Task: estimate the DFT-r2SCAN result for ZrRuRhIn (No. 216).
Answer: plasma frequency 1.93 eV, rms Fermi velocity 5.11 ×10⁵ m/s and resistivity times mean free path 72.2 ×10⁻¹⁶ Ω m²

Task: estimate the r2SCAN+rVV10 result for RbK3Na2Br6 (No. 12).
Answer: electron density of states mass 0.37 m_e, effective density of conduction states at 300 K 5.6e+18 per cm³, distance to the next conduction band 1.38 eV, hole mass 3.8 m_e, hole density of states mass 5.2 m_e and effective density of valence states at 300 K 2.9e+20 per cm³

Task: estimate the r2SCAN+U result for Tl2NpCl6 (No. 14).
Answer: volume 32.7 Å³ per atom

Task: estimate the DFT-r2SCAN result for Sc6BiSb3As2 (No. 12).
Answer: permittivity at 633 nm (ε1) 8.1 and permittivity at 633 nm (ε2) 15

Task: estimate the DFT-r2SCAN result for Y2Ga2Te (R-3m).
Answer: plasma frequency 2.39 eV, rms Fermi velocity 5.87 ×10⁵ m/s, resistivity times mean free path 52.1 ×10⁻¹⁶ Ω m², lowest plasma frequency 2.38 eV, highest plasma frequency 2.39 eV and resistivity times mean free path along best axis 52.0 ×10⁻¹⁶ Ω m²

Task: estimate the DFT-r2SCAN result for ordered TiTa0.5Nb1.5 (No. 2).
Answer: elastic constant (C45) -2.7 GPa, elastic constant (C46) 1.2 GPa and elastic constant (C56) -7.2 GPa

Task: estimate the r2SCAN+rVV10 result for RbSrBr2Cl (No. 63).
Answer: elastic constant (C44) 10.5 GPa, elastic constant (C55) 7.3 GPa and elastic constant (C66) 14.8 GPa

Q: What does DFT-r2SCAN give for Hf2FeZn (No. 123)?
A: The states at the Fermi level per eV per atom of its element (Hf 5d) is 0.48, the states at the Fermi level per eV per atom of its element (Fe 3d) is 0.54 and the states at the Fermi level per eV per atom of its element (Zn 3d) is 0.015.